Relaxed structures from a DFT study of interstitial Na at the threading mixed (a+c) dislocation in ZnO (P63mc)

They can include metastable forms and reference structures, such as a clean host or a free molecule. Learned potentials proposed many of the starting structures, and made any amorphous part.

The defect in the dipole's cell (NaO336Zn336, charge +1), relaxed in r2SCAN:
673
Lattice="19.4025 -19.5811 2.2742 19.1206 19.5811 -3.3933 0 0 10.4225" pbc="T T T"
O 21.912 9.301 -1.956
O 17.114 12.09 -2.026
O 23.557 12.128 -1.981
O 15.625 14.957 -1.984
O 20.351 12.107 -1.934
O 18.889 14.921 -1.835
O 22.125 14.933 -1.819
Zn 28.393 7.501 -1.687
Zn 13.821 10.258 -1.68
Zn 26.745 10.254 -1.579
O 17.632 17.734 -1.61
O 20.847 17.726 -1.612
Zn 15.472 13.023 -1.481
Zn 25.185 7.486 -1.392
Zn 17.035 10.187 -1.438
Zn 23.531 10.261 -1.375
Zn 25.187 13.061 -1.392
Zn 26.928 4.746 -1.306
Zn 18.711 7.407 -1.318
Zn 21.974 7.457 -1.274
Zn 20.293 10.226 -1.332
Zn 18.723 13.014 -1.313
Zn 21.966 13.042 -1.282
Zn 17.262 15.821 -1.192
Zn 35.775 1.005 -1.065
Zn 20.534 4.665 -1.107
Zn 23.765 4.687 -1.133
Zn 20.516 15.829 -1.13
Zn 28.844 2.082 -1.036
Zn 25.731 1.925 -0.898
Zn 19.264 18.628 -0.892
Zn 30.734 -0.568 -0.805
Zn 19.357 1.907 -0.829
Zn 22.553 1.908 -0.833
Zn 27.694 -0.834 -0.562
Zn 24.53 -0.886 -0.528
O 8.438 1.939 -0.522
O 11.643 1.886 -0.539
O 32.954 4.834 -0.525
Zn 34.602 3.783 -0.386
O 7.211 4.701 -0.296
O 31.699 -4.437 -0.162
Zn 26.587 -3.672 -0.184
Na 33.445 0.28 -0.242
Zn 13.005 0.563 -0.223
O 10.546 4.617 -0.135
O 9.03 7.468 -0.095
Zn 29.871 -3.564 -0.015
Zn 3.632 0.917 0.024
Zn 6.833 0.933 0.006
Zn 10.018 0.879 -0.005
O 10.701 10.304 0.04
Zn 28.382 -6.449 0.137
Zn 17.037 -3.729 0.154
Zn 5.579 3.73 0.239
O 30.012 4.739 0.219
O 12.31 7.373 0.154
Zn 8.828 3.709 0.299
O 13.957 4.396 0.342
O 28.324 7.514 0.278
O 13.875 10.293 0.315
Zn 31.613 -6.373 0.444
Zn 7.362 6.533 0.426
O 26.684 10.289 0.39
Zn 12.124 3.566 0.508
O 15.48 7.352 0.471
O 17.062 10.227 0.549
O 15.5 13.116 0.505
O 33.831 -1.782 0.645
Zn 10.596 6.457 0.592
O 25.158 7.48 0.577
O 20.291 10.246 0.648
O 23.5 10.282 0.599
O 25.126 13.114 0.581
Zn 15.589 -6.55 0.708
O 12.344 -4.71 0.654
O 32.314 1.95 0.711
Zn 31.699 3.933 0.731
O 26.923 4.698 0.66
O 18.733 7.402 0.668
O 21.972 7.447 0.703
O 18.719 13.062 0.671
O 21.934 13.084 0.695
O 10.742 -7.47 0.833
Zn 33.348 -3.765 0.809
O 17.258 4.546 0.766
O 23.775 4.65 0.843
Zn 29.999 6.624 0.753
Zn 12.237 9.261 0.778
O 17.253 15.899 0.796
O 28.944 1.95 0.928
O 20.551 4.623 0.878
Zn 13.832 6.314 0.924
Zn 28.356 9.378 0.869
Zn 13.802 12.172 0.942
O 20.482 15.886 0.853
Zn 14.022 -9.314 0.991
O 35.54 1.02 0.959
Zn 14.047 -3.907 1.057
O 22.585 1.852 1.148
O 25.779 1.861 1.08
Zn 26.813 6.594 1.141
Zn 15.409 9.249 1.056
O 19.23 18.688 1.085
O 7.593 -7.47 1.208
Zn 12.424 -6.571 1.247
O 9.289 -4.679 1.223
O 30.745 -0.658 1.171
O 16.166 1.717 1.176
O 19.379 1.833 1.157
Zn 17.089 6.466 1.243
Zn 18.669 9.291 1.241
Zn 25.14 9.351 1.157
Zn 17.075 12.094 1.188
Zn 15.559 14.951 1.203
Zn 15.588 3.622 1.347
Zn 28.578 3.858 1.263
Zn 23.605 6.544 1.34
Zn 21.921 9.326 1.279
Zn 20.338 12.103 1.297
Zn 23.569 12.131 1.257
O 27.729 -0.914 1.415
Zn 35.503 -0.928 1.424
Zn 20.365 6.524 1.372
Zn 18.868 14.886 1.392
Zn 22.115 14.907 1.413
Zn 10.819 -9.314 1.453
O 6.191 -4.635 1.476
O 11.321 -1.941 1.52
O 21.358 -0.954 1.488
O 24.567 -0.95 1.454
Zn 18.913 3.729 1.547
Zn 25.404 3.758 1.497
O 14.921 -1.375 1.551
O 18.13 -1.015 1.554
Zn 22.182 3.745 1.58
O 34.528 3.962 1.589
Zn 17.657 17.663 1.626
Zn 20.847 17.678 1.621
Zn 9.246 -6.562 1.727
O 4.944 -1.829 1.748
O 8.151 -1.817 1.657
O 12.962 0.59 1.732
Zn 30.665 1.349 1.662
Zn 10.941 -3.83 1.775
O 23.375 -3.743 1.775
O 26.646 -3.738 1.808
Zn 32.379 -1.323 1.829
Zn 27.42 1.011 1.776
Zn 34.036 2.108 1.808
O 20.153 -3.746 1.861
Zn 17.823 0.91 1.919
Zn 20.995 0.952 1.89
Zn 24.2 0.956 1.856
O 20.14 -14.876 2.043
O 23.348 -14.883 1.955
O 21.921 -6.535 2.034
O 25.163 -6.53 1.997
O 29.981 -3.644 1.994
O 3.621 0.966 2.007
O 6.849 0.987 1.986
O 10.033 0.956 1.967
O 21.907 -12.106 2.12
O 25.148 -12.098 2.077
O 23.58 -9.318 2.099
O 26.841 -9.303 2.131
O 28.434 -6.478 2.124
O 16.977 -3.868 2.115
Zn 7.815 -3.708 2.096
Zn 29.34 -1.75 2.12
Zn 14.847 0.635 2.099
O 20.355 -9.327 2.225
O 18.712 -6.569 2.241
Zn 4.624 -3.72 2.231
Zn 22.972 -1.845 2.2
Zn 26.166 -1.839 2.191
O 5.591 3.776 2.223
Zn 19.832 -18.686 2.344
O 16.984 -14.817 2.29
O 18.702 -12.077 2.32
Zn 19.775 -1.846 2.268
Zn 13.044 -1.451 2.341
Zn 9.815 -0.97 2.346
O 8.865 3.777 2.289
O 31.684 -6.344 2.447
Zn 16.587 -1.959 2.371
Zn 6.573 -0.918 2.427
O 7.38 6.571 2.409
Zn 21.765 -15.877 2.545
O 17.138 -9.298 2.521
Zn 21.782 -4.634 2.523
Zn 25.001 -4.624 2.484
Zn 3.35 -0.935 2.474
O 12.206 3.672 2.51
Zn 28.291 -4.557 2.596
O 31.504 3.743 2.621
O 10.636 6.495 2.579
Zn 18.596 -15.865 2.694
Zn 23.538 -13.057 2.678
O 15.514 -12.032 2.7
Zn 25.206 -10.236 2.727
Zn 23.549 -7.436 2.673
Zn 26.785 -7.411 2.702
O 15.499 -6.522 2.673
Zn 18.644 -4.67 2.715
Zn 11.72 1.738 2.68
Zn 2.012 1.853 2.726
Zn 5.247 1.88 2.697
Zn 8.471 1.871 2.709
O 29.893 6.535 2.72
Zn 20.334 -13.061 2.793
Zn 21.993 -10.256 2.78
Zn 28.44 -10.241 2.823
Zn 20.364 -7.455 2.805
O 33.364 -3.519 2.831
Zn 33.114 4.792 2.794
O 12.279 9.267 2.773
O 28.276 9.32 2.836
Zn 30.028 -7.38 2.896
O 13.848 -3.649 2.912
Zn 7.223 4.668 2.929
O 13.886 6.315 2.927
O 13.86 12.172 2.941
Zn 18.795 -10.236 2.992
O 13.932 -9.277 2.956
Zn 31.577 -4.446 3.029
Zn 17.164 -13.017 3.078
Zn 17.18 -7.433 3.115
Zn 10.526 4.57 3.076
O 26.731 6.527 3.109
Zn 9.002 7.456 3.123
O 15.452 9.234 3.052
O 25.095 9.316 3.126
O 12.334 -12.019 3.217
O 12.333 -6.488 3.215
Zn 15.51 -4.633 3.211
O 28.44 3.752 3.221
O 17.125 6.428 3.233
O 18.692 9.27 3.225
O 17.117 12.089 3.177
O 23.556 12.128 3.23
O 15.618 14.961 3.202
O 23.565 6.488 3.315
O 21.911 9.302 3.255
Zn 10.652 10.296 3.254
O 20.348 12.109 3.278
Zn 15.615 -10.196 3.368
O 10.738 -9.264 3.418
O 35.479 -0.85 3.385
O 15.652 3.547 3.354
O 20.363 6.479 3.353
Zn 12.244 7.355 3.362
O 18.88 14.924 3.38
O 22.123 14.932 3.391
O 18.922 3.663 3.537
O 25.33 3.668 3.472
Zn 13.843 4.391 3.522
Zn 30.136 4.743 3.507
Zn 28.39 7.496 3.527
Zn 13.821 10.256 3.533
Zn 14.026 -12.941 3.585
Zn 14.013 -7.431 3.588
O 32.462 -0.636 3.608
O 30.514 1.201 3.62
O 22.151 3.673 3.562
Zn 26.744 10.253 3.633
O 17.626 17.739 3.612
O 20.85 17.722 3.604
O 9.16 -6.492 3.693
O 10.799 -3.694 3.737
Zn 15.421 7.336 3.683
Zn 15.476 13.031 3.712
Zn 12.423 -10.173 3.835
O 24.141 0.869 3.836
O 27.34 0.894 3.757
O 34.157 2.093 3.772
Zn 25.181 7.489 3.82
Zn 17.036 10.189 3.768
Zn 23.529 10.262 3.836
Zn 25.187 13.06 3.82
Zn 12.512 -4.653 3.904
O 17.784 0.838 3.896
O 20.954 0.873 3.869
Zn 26.92 4.752 3.903
Zn 18.71 7.408 3.892
Zn 21.972 7.457 3.937
Zn 20.291 10.227 3.878
Zn 18.719 13.015 3.9
Zn 21.965 13.042 3.929
Zn 33.914 -1.861 3.967
Zn 17.221 4.598 3.975
Zn 17.244 15.825 4.014
Zn 10.842 -7.427 4.08
O 7.723 -3.628 4.067
O 29.279 -1.926 4.117
O 14.767 0.583 4.059
Zn 32.4 1.396 4.127
Zn 28.87 2.089 4.15
Zn 20.533 4.665 4.104
Zn 23.763 4.686 4.078
Zn 20.512 15.826 4.079
O 4.564 -3.657 4.208
O 19.724 -1.922 4.246
O 22.926 -1.918 4.179
O 26.128 -1.923 4.171
Zn 35.677 0.93 4.226
O 19.758 -18.621 4.327
O 16.589 -2.088 4.348
O 12.956 -1.315 4.303
O 9.723 -0.877 4.331
Zn 25.742 1.92 4.306
Zn 19.266 18.628 4.316
O 6.5 -0.844 4.407
Zn 30.637 -0.614 4.377
Zn 16.15 1.852 4.385
Zn 19.358 1.906 4.382
Zn 22.556 1.907 4.376
O 21.751 -15.838 4.524
Zn 7.638 -7.457 4.454
Zn 9.324 -4.707 4.472
O 21.722 -4.681 4.498
O 24.971 -4.67 4.468
O 3.297 -0.873 4.453
O 23.522 -7.449 4.65
O 28.295 -4.62 4.594
O 18.544 -15.846 4.666
O 23.531 -13.026 4.655
O 25.205 -10.223 4.707
O 26.793 -7.424 4.688
Zn 6.191 -4.656 4.717
O 18.546 -4.734 4.681
Zn 21.334 -0.883 4.715
Zn 24.527 -0.885 4.685
Zn 27.689 -0.839 4.662
O 1.989 1.909 4.705
O 5.212 1.935 4.677
O 8.437 1.938 4.688
O 11.643 1.885 4.671
O 20.303 -13.039 4.767
O 21.962 -10.246 4.754
O 28.468 -10.225 4.811
O 20.301 -7.469 4.774
Zn 11.243 -2.064 4.763
Zn 14.888 -1.296 4.782
Zn 18.112 -0.905 4.776
Zn 34.598 3.777 4.833
O 32.949 4.818 4.756
O 30.082 -7.383 4.895
Zn 8.119 -1.87 4.889
O 7.208 4.698 4.915
O 17.119 -12.968 5.044
O 18.741 -10.226 4.961
Zn 23.346 -3.681 5.001
Zn 26.585 -3.676 5.023
Zn 4.926 -1.869 4.979
Zn 13.005 0.563 4.989
Zn 18.15 -17.736 5.078
O 17.085 -7.473 5.081
O 31.694 -4.441 5.052
Zn 20.151 -3.665 5.094
O 10.545 4.615 5.076
O 9.027 7.463 5.115
Zn 23.378 -14.918 5.188
Zn 25.139 -6.487 5.227
O 15.35 -4.747 5.166
Zn 29.859 -3.587 5.222
Zn 3.623 0.92 5.232
Zn 6.831 0.933 5.217
Zn 10.017 0.879 5.206
Zn 20.187 -14.928 5.284
Zn 25.152 -12.104 5.307
O 15.531 -10.216 5.332
Zn 23.586 -9.296 5.333
Zn 21.926 -6.481 5.27
Zn 28.38 -6.459 5.347
O 10.697 10.293 5.25
Zn 21.941 -12.115 5.359
Zn 26.816 -9.291 5.357
Zn 17.037 -3.73 5.366
Zn 5.574 3.729 5.448
O 12.309 7.367 5.365
Zn 17.091 -14.85 5.539
O 13.928 -12.956 5.55
Zn 20.396 -9.299 5.467
Zn 18.751 -6.511 5.486
Zn 8.826 3.708 5.51
O 30.06 4.68 5.478
O 28.337 7.495 5.493
O 13.874 10.278 5.527
Zn 18.784 -12.082 5.567
O 13.903 -7.486 5.552
O 13.957 4.393 5.553
Zn 7.359 6.53 5.638
O 26.69 10.282 5.602
Zn 31.612 -6.381 5.658
Zn 12.123 3.565 5.718
O 15.48 7.345 5.682
O 15.527 13.046 5.702
O 12.328 -10.226 5.799
Zn 17.211 -9.3 5.766
Zn 10.594 6.454 5.804
O 25.161 7.479 5.789
O 17.072 10.202 5.756
O 23.502 10.282 5.81
O 25.129 13.112 5.793
Zn 15.626 -12.061 5.946
Zn 15.588 -6.553 5.92
O 12.343 -4.713 5.865
O 33.877 -1.815 5.923
Zn 31.718 3.731 5.859
O 26.915 4.699 5.869
Zn 30.016 6.588 5.944
O 18.737 7.393 5.878
O 21.973 7.446 5.914
O 20.293 10.244 5.859
O 18.723 13.06 5.885
O 21.937 13.086 5.906
O 10.742 -7.475 6.044
Zn 33.337 -3.774 6.04
O 17.257 4.543 5.978
Zn 12.234 9.254 5.99
O 17.254 15.897 6.009
O 32.33 1.774 6.074
O 28.895 1.942 6.12
O 20.55 4.62 6.089
O 23.772 4.65 6.054
Zn 13.831 6.31 6.135
Zn 28.36 9.364 6.076
Zn 13.805 12.159 6.149
O 20.485 15.89 6.062
Zn 14.019 -9.319 6.203
O 35.657 1.016 6.229
Zn 14.046 -3.911 6.267
O 30.63 -0.686 6.33
O 25.763 1.859 6.287
Zn 15.411 9.242 6.267
O 19.205 18.697 6.297
O 7.592 -7.47 6.42
O 9.289 -4.681 6.434
O 16.165 1.716 6.387
O 19.376 1.832 6.367
O 22.58 1.851 6.357
Zn 26.815 6.595 6.354
Zn 25.142 9.351 6.368
Zn 17.098 12.058 6.405
Zn 15.626 14.847 6.435
Zn 12.431 -12.054 6.456
Zn 12.423 -6.573 6.459
Zn 28.559 3.847 6.46
Zn 17.09 6.462 6.455
Zn 18.679 9.278 6.454
Zn 21.925 9.325 6.49
Zn 20.344 12.102 6.508
Zn 23.571 12.131 6.469
O 27.729 -0.933 6.639
Zn 15.586 3.621 6.558
Zn 20.368 6.52 6.584
Zn 23.606 6.544 6.551
Zn 18.876 14.889 6.599
Zn 22.117 14.91 6.624
Zn 10.82 -9.319 6.665
O 6.191 -4.635 6.688
O 11.321 -1.942 6.732
O 21.357 -0.955 6.699
O 24.563 -0.952 6.666
Zn 35.501 -0.903 6.664
Zn 25.399 3.756 6.707
O 14.921 -1.375 6.762
O 18.129 -1.016 6.765
Zn 32.416 -0.995 6.803
Zn 30.541 1.237 6.849
Zn 18.912 3.728 6.758
Zn 22.181 3.743 6.792
O 34.542 3.889 6.808
Zn 17.617 17.678 6.83
Zn 20.832 17.683 6.827
Zn 9.247 -6.564 6.938
O 8.152 -1.819 6.869
O 12.962 0.589 6.943
Zn 10.94 -3.832 6.986
O 23.372 -3.745 6.985
O 26.638 -3.749 7.017
O 4.946 -1.832 6.96
Zn 27.387 0.991 6.986
Zn 34.103 1.983 6.984
O 18.17 -17.672 7.06
O 20.152 -3.747 7.072
Zn 17.821 0.909 7.13
Zn 20.992 0.95 7.102
Zn 24.19 0.953 7.068
O 23.341 -14.886 7.166
O 21.918 -6.536 7.245
O 25.159 -6.535 7.208
O 29.964 -3.675 7.227
O 3.639 0.963 7.215
O 6.855 0.985 7.197
O 10.035 0.955 7.178
O 20.125 -14.888 7.255
O 21.9 -12.112 7.331
O 25.144 -12.102 7.288
O 23.577 -9.323 7.31
O 26.837 -9.31 7.342
O 28.428 -6.495 7.335
O 16.975 -3.869 7.327
Zn 7.815 -3.709 7.307
Zn 14.846 0.634 7.31
O 20.353 -9.329 7.436
Zn 4.623 -3.721 7.442
Zn 26.159 -1.851 7.401
Zn 22.968 -1.848 7.412
Zn 29.346 -1.78 7.387
O 5.596 3.776 7.433
Zn 19.806 -18.682 7.541
O 16.976 -14.818 7.506
O 18.699 -12.079 7.534
O 18.71 -6.57 7.452
Zn 19.774 -1.847 7.479
O 8.868 3.778 7.5
Zn 16.587 -1.959 7.582
Zn 13.045 -1.453 7.552
Zn 9.816 -0.97 7.557
Zn 6.574 -0.919 7.638
O 7.381 6.572 7.62
O 17.137 -9.298 7.732
O 31.677 -6.375 7.657
Zn 21.779 -4.636 7.735
Zn 24.994 -4.631 7.697
Zn 3.352 -0.935 7.685
O 12.206 3.672 7.722
Zn 21.757 -15.881 7.755
Zn 28.272 -4.58 7.81
O 31.538 3.739 7.848
O 10.636 6.496 7.791
Zn 18.576 -15.897 7.879
Zn 23.534 -13.06 7.888
O 15.514 -12.033 7.911
Zn 25.202 -10.241 7.939
Zn 23.545 -7.44 7.884
Zn 26.777 -7.42 7.915
O 15.498 -6.523 7.885
Zn 18.643 -4.671 7.926
Zn 11.722 1.738 7.892
Zn 2.041 1.855 7.939
Zn 5.257 1.881 7.909
Zn 8.475 1.871 7.92
Zn 33.173 4.835 7.92
O 29.904 6.552 7.914
Zn 20.327 -13.072 8.002
Zn 21.989 -10.261 7.991
Zn 28.436 -10.247 8.035
Zn 20.362 -7.456 8.016
O 33.433 -3.738 8.035
O 12.278 9.268 7.986
O 28.277 9.322 8.045
Zn 30.021 -7.394 8.111
O 13.846 -3.649 8.122
Zn 7.227 4.669 8.141
O 13.886 6.315 8.139
Zn 18.794 -10.237 8.204
O 13.929 -9.28 8.168
Zn 31.574 -4.471 8.234
O 13.861 12.175 8.152
Zn 17.162 -13.021 8.293
Zn 17.179 -7.433 8.325
Zn 10.528 4.571 8.288
O 26.739 6.523 8.323
Zn 9.003 7.457 8.335
O 15.452 9.235 8.264
O 25.097 9.315 8.338
O 12.327 -12.02 8.417
O 12.332 -6.489 8.427
Zn 15.508 -4.633 8.422
O 28.446 3.741 8.422
O 17.125 6.428 8.445
O 18.692 9.27 8.438
O 23.567 6.488 8.526
Zn 10.652 10.298 8.467
Zn 15.614 -10.196 8.577
O 10.737 -9.266 8.63
O 35.399 -0.839 8.649
O 15.652 3.547 8.566
O 20.364 6.48 8.565
Zn 12.244 7.356 8.574
O 32.387 -0.904 8.677
O 18.923 3.664 8.749
O 25.334 3.671 8.683
Zn 13.843 4.391 8.734
Zn 30.106 4.778 8.684
Zn 14.016 -12.937 8.782
Zn 14.012 -7.433 8.799
O 30.499 1.215 8.812
O 22.152 3.673 8.774
O 9.161 -6.493 8.904
O 10.799 -3.694 8.949
Zn 15.421 7.336 8.895
Zn 12.421 -10.179 9.047
Zn 33.857 -2.085 9.009
O 24.137 0.868 9.048
O 27.326 0.899 8.968
O 34.112 2.088 8.967
Zn 12.512 -4.654 9.115
O 17.784 0.839 9.107
O 20.953 0.873 9.081
Zn 32.098 2.302 9.087
Zn 17.221 4.598 9.187
Zn 10.842 -7.43 9.291
O 7.723 -3.628 9.278
O 14.767 0.583 9.27
O 4.566 -3.657 9.419
O 22.928 -1.918 9.391
O 26.132 -1.923 9.381
O 29.317 -1.872 9.372
O 19.806 -18.629 9.528
O 19.725 -1.921 9.457
O 12.956 -1.315 9.515
O 9.723 -0.877 9.543
O 16.589 -2.086 9.559
O 6.497 -0.844 9.618
Zn 16.15 1.852 9.597
O 21.762 -15.836 9.736
Zn 7.641 -7.461 9.664
Zn 9.324 -4.708 9.683
O 21.722 -4.68 9.71
O 24.973 -4.668 9.68
O 3.289 -0.872 9.665
O 28.298 -4.61 9.807
O 18.565 -15.825 9.857
O 23.534 -13.023 9.866
O 25.207 -10.22 9.919
O 23.523 -7.448 9.861
O 26.797 -7.42 9.901
Zn 6.192 -4.657 9.928
O 18.547 -4.732 9.892
Zn 21.335 -0.883 9.927
O 2.001 1.911 9.92
O 5.215 1.936 9.89
O 20.307 -13.032 9.976
O 21.963 -10.243 9.965
O 28.468 -10.224 10.023
O 20.301 -7.47 9.985
Zn 11.243 -2.064 9.974
Zn 14.888 -1.295 9.993
Zn 18.113 -0.904 9.987
O 30.082 -7.38 10.11
Zn 8.117 -1.87 10.1
O 18.74 -10.228 10.173
Zn 23.347 -3.681 10.213
Zn 4.922 -1.869 10.189
Zn 18.232 -17.712 10.266
O 17.114 -12.981 10.26
O 17.087 -7.469 10.292
Zn 20.152 -3.664 10.305
Zn 23.386 -14.915 10.399
Zn 25.14 -6.486 10.439
O 15.349 -4.744 10.377
Zn 20.2 -14.92 10.493
Zn 25.154 -12.102 10.519
O 15.535 -10.207 10.541
Zn 23.587 -9.294 10.545
Zn 21.926 -6.482 10.481
Zn 21.944 -12.111 10.569
Zn 26.818 -9.288 10.569
Zn 17.096 -14.871 10.742
O 13.93 -12.921 10.748
Zn 20.396 -9.301 10.678
Zn 18.752 -6.509 10.697
Zn 18.782 -12.087 10.775
O 13.904 -7.482 10.763
O 12.33 -10.218 11.011
Zn 17.215 -9.295 10.978
Zn 15.636 -12.047 11.159
Zn 12.437 -12.04 11.679
O 18.235 -17.628 12.255
